Simulation summary

Pt2AgAu5 (I4/mmm), -3% uniaxial strain along [110]
functional: r²SCAN
remark: without LO-TO splitting
top zone-centre optical mode: 170 1/cm

Ba3S2Se (#164)
functional: r²SCAN
remark: without LO-TO splitting
top zone-centre optical mode: 231 1/cm